First-principles data

We ran r2SCAN+D3(BJ) on a neutral vacancy on the Sb sublattice (3-fold site) in rhombohedral Sb3Se2 [#166] (supercell size: 35 atoms) and found that its density of states within about 0.4 eV of the Fermi level is 0.403 states/eV per atom.
We ran r2SCAN on a neutral vacancy on the S sublattice (site 1 of 3) in monoclinic ordered PdSe0.5S1.5 [#4] (supercell size: 24 atoms) and found that its mean outward shift of the defect site's first shell of neighbours is -0.169 Å and its largest shift of a host atom is 0.505 Å.
When tetragonal BeNaAgSiSe4 [#82] is calculated with HSE06, the volume is 23.1 Å³/atom.
When a neutral In interstitial in cubic SrIn5 [#216] (supercell size: 24 atoms) is calculated with r2SCAN, the density of states within about 0.4 eV of the Fermi level is 0.447 states/eV per atom.
When a tetragonal Ag3Cu(1 1 0) slab [#123] (6.0 Å slab) is calculated with r2SCAN+SOC (remark: doubtful), the density of states within about 0.2 eV of the Fermi level is 0.392 states/eV per atom.
We ran HSE06 on a monoclinic ordered Cs0.5Rb0.5BiS2(1 0 0) slab [#5] (11.8 Å slab) and found that its electron affinity is 2.77 eV.
When a neutral P interstitial in monoclinic ordered In0.125Ga0.625Al0.25P [#6] (32 atoms per supercell, pure elements as reference) is calculated with r2SCAN, the formation energy is 3.72 eV.
We ran HSE06 on a hexagonal Hf6GaBi2(10-10) slab [#189] (13.1 Å slab) (remark: doubtful: it includes the strain energy of another functional's geometry) and found that its surface energy is 1.49 J/m2.
We ran PBEsol on neutral P on the Cu site (4-fold site) in triclinic Zr2Cu2P3 [#2] (28 atoms per supercell, pure elements as reference) and found that its formation energy is 1.67 eV.
We ran r2SCAN on the (110) surface of SrSc4Ni5 [P4/mmm] (6.8 Å film) and found that its surface energy is 1.20 J/m2.
When monoclinic Sc3MoN4 [#13] is calculated with PET-OMAD-S (machine-learned potential), the lowest optical phonon at the zone centre (negative if imaginary) is 140.2 cm⁻¹.
When Ta3IrRh2 [P4/mmm] is calculated with r2SCAN, the volume is 15.7 Å³/atom.
We ran PBEsol on orthorhombic ordered MgTe0.75S0.25 [#38] and found that its formation energy is -0.91 eV/atom.
When rhombohedral Sr3La3ScSe8 [#166] is calculated with r2SCAN, the density of states within about 0.4 eV of the Fermi level is 0.388 states/eV per atom.
When a monoclinic CsSnSb(0 1 0) slab [#12] (8.9 Å slab) is calculated with r2SCAN, the calculated smallest direct gap is 0.576 eV.
We ran WC on a Ga substitutional on Al in orthorhombic In2AlBP4 [#38] (sublattice concentration 1/4) (remark: doubtful: it includes the strain energy of another functional's geometry) and found that its substitution energy is 0.48 eV.